compound, space group, system, functional, remark, result
aqueous [CeF6]³⁻, -, "octahedral, doublet", B3LYP-D4/C-PCM with no outer waters, -, largest harmonic wavenumber 369 cm⁻¹
"strontium-doped HfO2 in the polar Pca2_1 phase, Sr on 3.12% of cation sites with compensating V_O on 1.56% of O sites", -, "(001) film at 0% biaxial strain, one quasi-random Hf31SrO63 cell, uniform polarization reversal with the polar and spacer layers swapping roles", DFT (PBEsol), the same calculation in r2SCAN+rVV10 missed its lab check; real films switch at far lower fields, "intrinsic Ec from the steepest slope of the path (forward) 19.6 MV/cm; intrinsic coercive field from the maximum slope of the switching path, backward 12.9 MV/cm"
SiC, "P63mc, no. 186", "silicon recoil atom, 4H polytype, on one of the polytype's inequivalent sites, bonded to 4 C, 192-atom cell at 0 K, kicked about 3° off [10-10], 17° from pointing at a bonded neighbour, on a line that passes 0.5 Å from the C atom 1.8 Å ahead, one trajectory after a recoil of 24.8 eV", r2SCAN molecular dynamics, -, potential energy increase ΔU with respect to the ideal lattice after 36.67 fs 21.45 eV; potential energy increase ΔU with respect to the ideal lattice after 56.3 fs 20.14 eV; potential energy increase ΔU with respect to the ideal lattice after 81.55 fs 17.37 eV; potential energy increase ΔU with respect to the ideal lattice after 124.29 fs 16.16 eV; potential energy increase ΔU with respect to the ideal lattice after 183.89 fs 14.90 eV; potential energy increase ΔU with respect to the ideal lattice after 275.17 fs 13.74 eV
bare Ru(0001), -, "reaction HfCl4 → HfCl3* + Cl* at a full inhibitor layer of benzenethiol (bound by PhSH → C6H5* + S* + ½ H2; 1.9 per nm²), less one molecule per cell,, 1.57 nm² cell, gas at 10 Pa", transition-state theory on r2SCAN+rVV10, "not checked against measurements; the product can fall back, so it assumes a further step that takes 1 s; with estimated vibrations", "log10 of the site-normalized net reaction rate in s⁻¹ at 150 °C, with competing channels neglected 2.2; log10 of the site-normalized net reaction rate in s⁻¹ at 250 °C, with competing channels neglected 1.9; log10 of the site-normalized net reaction rate in s⁻¹ at 350 °C, with competing channels neglected 1.7"